DFT results

B-ditantalum pentoxide (No. 15), at 4 GPa / vdW-DF-cx / CBM effective mass: 1.40 mₑ